First-principles data

The reaction [C4H7O2]* + HfCl4 → Cl* + [C4H7O2]HfCl3 at a full inhibitor layer of butanoic acid (bound by nPrCOOH + OH* → C4H7O2* + H2O; 3.4 per nm²), less one molecule per cell, on amorphous SiO2 with 4.1 OH per nm² (1.45 nm² cell) was studied in optB88-vdW//r2SCAN+rVV10 (remark: not checked against measurements; one patch of a glass that a learned potential made; the slab has a lower form), where its final-state energy with products adsorbed, relative to reactants at infinite separation equals -0.40 eV. An In atom (bonded to 5 O; 3.61 Å from the defect) at an O vacancy holding one H (charge -1; as H on metal; the missing O was bonded to 1 In, 1 Ga and 1 Zn; nearest metals Ga at 1.7 Å, Zn at 1.9 Å, Zn at 2.9 Å, In at 3.2 Å and In at 3.6 Å) in amorphous InGaZnO4 with a low mass density of 5.24 g cm⁻³ was studied in r2SCAN (remark: not checked against measurements; a learned potential made the glass; it may ionize in a larger cell; metals trap two of the electrons, and in HSE06 such forms are almost never as stable as charge +1; without the cell's charged background, about 0.2 eV higher per unit of positive charge; with the core hole its sign may differ), where its ΔEB(In 1s, initial state) with respect to the pristine-film In average equals -0.14 eV and its initial-state In 1s core-level binding energy shift relative to the same atom in the defect-free structure equals -0.17 eV. The band of the Si-Si stretch of SiH bonded to Ge and two Si (mixed with the motion of the slab's own bonds; one mode per cell) at the reacting site after the step SiH2* → SiH* + H* (bridging neighbouring atoms of two dimers in one row (Si and Ge)) on otherwise uncovered (001) face of silicon in its 2×1 reconstruction (supercell cross-section 2.4 nm²) was studied in PBEsol (remark: the product may have lower forms), where its ω_harm equals 472 cm⁻¹. Within r2SCAN ΔSCF on r2SCAN+rVV10 geometries, a surface Ru atom (bonded to 9 Ru, and to 2 C of the adsorbate; level with the adsorbate-free surface's top heavy atom; one of 2 alike) beside the adsorbed product of the step RuCp2 → C10H9Ru* + H* (RuCp2 dissociates at a C-H bond of a ring) on bare Ru(0001) (coverage 0.99 per nm²) (remark: its lab check passed, but had no case like this; the product may have lower forms) is found to have a Ru 3d5/2 core-level binding energy relative to EF (calibrated against one experimental peak) of 279.73 eV, a Ru 3d5/2 core-level shift with respect to the substrate line of -0.26 eV, an initial-state term of ΔEB(Ru 3d5/2) relative to the substrate line of -0.21 eV and a final-state component of the Ru 3d5/2 CLS (referenced to the substrate line) of -0.05 eV. Mn replacing Hf in monoclinic HfO2 [P21/c, no. 14] (charge +1, spin 2, about C1 symmetry, nucleus: O with 3 Hf at 2.14 to 2.19 Å, 2.87 Å from the atom with the most spin) was studied in HSE06 (remark: the ground state is unsure), where its PAW-sphere p spin population of the atom equals 0.627 electrons.